Computed values

With TASK on r²SCAN geometries, we obtain for crystalline GaAlAs2 (P-4m2) with 6.8×10²⁰ cm⁻³ of Si impurities at 6.25% Ga-site occupancy (ordered alloy, periodic array of neutral dopants, at the undoped r2SCAN lattice, no spin-orbit coupling) (remark: not checked against measurements) a scattering potential of the dopant for conduction electrons (product of cell volume and r.m.s. matrix element, wave vector change 1.11 Å⁻¹, 0.00 eV from the band edge) of 93 eV Å³.
With TASK on r²SCAN geometries, we obtain for crystalline Si3Ge (P-4m2) with 1.9×10²⁰ cm⁻³ of Bi impurities at 0.521% Si-site occupancy (ordered alloy, periodic array of neutral dopants, site beside 2 Si and 2 Ge, at the undoped r2SCAN lattice, site symmetry mm2, no spin-orbit coupling) (remark: not checked against measurements; another form is close in energy, and other methods may prefer it) a scattering potential of the dopant for conduction electrons (product of cell volume and r.m.s. matrix element, wave vector change 0.40 Å⁻¹, 0.20 eV from the band edge) of 89 eV Å³.
Calculations on rhombohedral (R3m) InGaZnO4 in which 6.25% of the Ga is replaced by La ([La] = 7.7×10²⁰ cm⁻³) (crystal with Ga and Zn in separate layers, periodic array of neutral dopants, at the undoped r2SCAN lattice, no spin-orbit coupling) with TASK on r²SCAN geometries (remark: not checked against measurements) yield a scattering potential of the dopant for conduction electrons (product of cell volume and r.m.s. matrix element, wave vector change 0.60 Å⁻¹, 1.09 eV from the band edge) of 54 eV Å³.